Calculated properties

HfZrCN (space group P3m1, no. 156), neutral Hf vacancy defect, 36 atoms/cell | GGA-PBE | density of states within about 0.4 eV of the Fermi energy 0.313 states/eV per atom
Fe3Ni2Au3 intermetallic (space group P2/m, no. 10) | GGA-PBEsol | density of states within about 0.4 eV of the Fermi energy 0.876 states/eV per atom | spin polarization near E_F -57.82 % | maximum local spin moment 2.810 μB
PdZnAl6 intermetallic (space group Pmmm, no. 47) | GGA-PBEsol | density of states within about 0.4 eV of the Fermi energy 0.347 states/eV per atom
fcc Pt | optB88-vdW | density of states within about 0.4 eV of the Fermi energy 1.566 states/eV per atom | shear modulus (VRH average) 53.71 GPa | VRH Young's modulus 150.2 GPa | second-order elastic constant C11 300.2 GPa | second-order elastic constant C12 217.2 GPa | second-order elastic constant C44 63.79 GPa; vs lab value: shear modulus 64 GPa (approximate, sample dependent), Young's modulus 170 GPa (polycrystal, wire), C11 346.7 GPa (single crystal, 300 K), C12 250.7 GPa (cubic, single crystal), C44 76.5 GPa (single crystal, 300 K)
PdSe2 (palladium selenide) (space group Pa-3, no. 205) | DFT-LDA | density of states within about 0.4 eV of the Fermi energy 0.571 states/eV per atom
Ga2AlPSb2 (space group P3m1), neutral Sb vacancy (next to 3 Al and 1 Ga), 24-atom cell | GGA-PBEsol | density of states within about 0.4 eV of the Fermi energy 0.156 states/eV per atom
Nb2W2S5Se3 (space group P3m1, no. 156), Bi-on-S substitution (site 1 of 5), 1 out of 15 | PBE+D3(BJ) | density of states within about 0.4 eV of the Fermi energy 0.326 states/eV per atom
fcc Cu | r2SCAN meta-GGA | density of states within about 0.4 eV of the Fermi energy 0.314 states/eV per atom